First-principles data

optB88-vdW predicts that half-Heusler HfCoSb has a volume per atom of 18.5 Å³ per atom.

PBE0 gives beta-potassium hexafluoroaluminate a volume per atom of 15.5 Å³ per atom.